Simulation summary

compound & symmetry & case & method & remark & result & measured \\
\hline
rhombohedral GaB₄AsSb₄ & R3m, rhombohedral & - & HSE06 hybrid DFT & doubtful: it includes the strain energy of another functional's geometry & ΔHf 0.19 eV per atom & - \\
scheelite-type BaMoO4 & I41/a & -1.5% uniaxial strain along [100] & HSE06 hybrid DFT & doubtful & electron effective mass m* 2.18 m₀ & - \\
monoclinic WMo₂VO₈ & P2/m, monoclinic & - & DFT-LDA & - & density of states within about 0.4 eV of the Fermi energy 0.466 states/eV per atom & - \\
trigonal NaSrRhF₆ & P312, trigonal & - & HSE06 hybrid DFT & - & calculated E_gap 4.68 eV & - \\
orthorhombic Mo₃WTe₈ & Imm2, orthorhombic & -0.8% uniaxial deformation along [100] & rev-vdW-DF2 & - & elastic strain energy 0.653 meV per atom; applied uniaxial stress (σ > 0 for tension) -0.987 GPa & - \\
hexagonal Hf₂Cr₃Si & P6₃/mmc, hexagonal & - & MS0 & - & density of states within about 0.4 eV of the Fermi energy 0.844 states/eV per atom & - \\
Cs2BaZn2Se4 & C2/m & - & DFT (PBEsol) & - & atomic volume 32.1 Å³ per atom & - \\
rhombohedral Hg₂Cd₃SSe₄ & R3m, rhombohedral & - & r2SCAN meta-GGA & - & ΔHf -0.54 eV per atom & - \\
monoclinic Zr₄HfMoN₆ & C2/m, monoclinic & - & PBEsol+DMFT & - & long-time d-shell moment in the paramagnet (maximum over sites) 0.246 μB; largest instantaneous d-shell magnetic moment 1.734 μB; ratio of the quasiparticle effective mass to the band mass 1.108 & - \\
orthorhombic Ni₃B₂ & Immm, orthorhombic & +1% uniaxial deformation along [001] & MS-PBEl & - & density of states within about 0.2 eV of the Fermi energy 0.345 states/eV per atom & - \\
orthorhombic K₃BrI₂ & Imm2, orthorhombic & - & r2SCAN meta-GGA & - & calculated E_gap 4.35 eV & - \\
monoclinic CaPb₂O₅ & C2/c, monoclinic & - & HSE06 hybrid DFT & doubtful & hole eff. mass (directional harmonic avg.) 1.480 m₀ & - \\
Hf2CrAg & P4/mmm & - & WC & - & density of states within about 0.2 eV of the Fermi energy 0.942 states/eV per atom; average Fermi velocity 3.190 10⁵ m/s & - \\
rhombohedral KRhSe₂ & R3̄m, rhombohedral & - & PET-OMat-S (machine-learned potential) & - & ΔHf -0.71 eV per atom & - \\
tetragonal RhPd₄Zn₅ & P4/mmm, tetragonal & +1% uniaxial deformation along [001] & PBEsol+DMFT & - & long-time d-shell moment in the paramagnet (maximum over sites) 0.014 μB; largest instantaneous d-shell magnetic moment 0.989 μB; ratio of the quasiparticle effective mass to the band mass 1.017 & - \\
cubic krypton (Kr) & Fm3̄m, cubic & at p = 6 GPa & rVV10 & - & threshold energy for strong absorption (10 per micrometer) 8.193 eV; reflectivity R(λ = 589 nm) 6.971 %; index of refraction at 589 nm 1.718; k (589 nm) 0.000; index of refraction at 193 nm 1.937; k (193 nm) 0.000 & Kr (solid, Fm-3m) at ambient pressure: refractive index = 1.346 (at 546.1 nm, solid at the triple point) \\
hexagonal ZrMn₆GaPb₅ & P6̄m2, hexagonal & lattice parameters set to ZrMn₆GaGe₅ values & r2SCAN meta-GGA & - & calculated E_gap 0.00 eV & - \\
Na2InAlTe4 & I-4 & - & PET-OMat-S (machine-learned potential) & doubtful: it relaxed to a cell whose proportions differ from the given one's by over 8% & atomic volume 37.4 Å³ per atom & - \\
triclinic C₉H₇N₃ & P1̄, triclinic & - & HSE06+D3(BJ) & - & electron effective mass m* 1.68 m₀ & - \\
orthorhombic Ba₃SrGe₂O₈ & Amm2, orthorhombic & under +1.5% shear between [100] and [010] & PET-OMat-S (machine-learned potential) & - & elastic strain energy 0.511 meV per atom; shear stress 0.699 GPa & - \\
orthorhombic In₅GaSb₆ & C222, orthorhombic & - & HSE06 hybrid DFT & - & calculated minimum direct band gap 0.271 eV & - \\
tetragonal WRuNi₂Ge₂ & P4mm, tetragonal & - & optPBE-vdW & doubtful: it includes the strain energy of another functional's geometry & ΔHf 0.06 eV per atom & - \\
cubic Mo₆SnPb & Pm3̄, cubic & under biaxial strain of +1.5% in the (001) plane & PET-OMAD-S (machine-learned potential) & - & elastic strain energy 10.25 meV per atom; mean in-plane stress σ∥ (positive = tensile) 6.427 GPa & - \\
bismuthyl iodide (BiOI) & - & two-dimensional (2D) nanosheet, +0.75% equibiaxial in-plane strain & HSE06@PBE & - & electron affinity χ 4.66 eV & - \\